DFT results

* half-Heusler TmNiSb: WC (remark: doubtful: the run may have ended in a false, metastable or unconverged electronic or spin state) density of states within about 0.2 eV of the Fermi level 4.946 states/eV per atom, mean Fermi velocity 0.463 10⁵ m/s, spin polarisation near the Fermi level -91.53 %, largest spin moment on one atom 1.524 μB
* B2 C1 Ni2 Y1 (space group #139), [001] axis strained uniaxially by -3%: PBE density of states within about 0.2 eV of the Fermi level 0.415 states/eV per atom, energy relative to the unstrained cell 4.973 meV/atom, uniaxial stress, positive in tension -4.806 GPa
* Bi2Te3-type In$_{2}$Te$_{3}$, fixed Sb$_{2}$Te$_{3}$ cell: rev-vdW-DF2 density of states within about 0.2 eV of the Fermi level 0.389 states/eV per atom
* Hf2 Ti7 (space group #38): LDA density of states within about 0.2 eV of the Fermi level 0.945 states/eV per atom
* Ni1 Sn1 (space group #221): PBEsol density of states within about 0.2 eV of the Fermi level 0.553 states/eV per atom, mean Fermi velocity 6.078 10⁵ m/s, elastic constant C11 150.9 GPa, elastic constant C12 109.4 GPa, elastic constant C44 -0.90 GPa
* Au2In (space group P63/mmc): LDA density of states within about 0.2 eV of the Fermi level 0.297 states/eV per atom
* Fe1 Pb3 S4 (space group #65): PBE density of states within about 0.2 eV of the Fermi level 0.447 states/eV per atom, spin polarisation near the Fermi level -97.53 %, largest spin moment on one atom 3.227 μB
* N2 Si1 Zn1 (space group #187), fixed ZnGeN$_{2}$ cell: rev-vdW-DF2 density of states within about 0.2 eV of the Fermi level 0.400 states/eV per atom
* H2 Hf2 Pd1 (space group #139), +3% isotropic strain within the (001) plane: LDA density of states within about 0.2 eV of the Fermi level 0.680 states/eV per atom
* Li4Na2HgPb (space group P4/mmm), +1.6% biaxial strain in the (001) plane: SCAN density of states within about 0.2 eV of the Fermi level 0.434 states/eV per atom, energy relative to the unstrained cell 0.778 meV/atom, mean in-plane stress, positive in tension 0.508 GPa
* O5 V2 (space group #65), fixed Ta$_{2}$O$_{5}$ cell: revTPSS density of states within about 0.2 eV of the Fermi level 0.337 states/eV per atom
* Mo1 W2 (space group #139): PBEsol density of states within about 0.2 eV of the Fermi level 0.519 states/eV per atom, mean Fermi velocity 7.257 10⁵ m/s, Drude plasma energy (mean over directions) 7.866 eV, Drude plasma energy (in the basal plane) 7.882 eV, Drude plasma energy (along c) 7.834 eV, resistivity times mean free path, ρλ (mean over directions) 7.339 10⁻¹⁶ Ω m²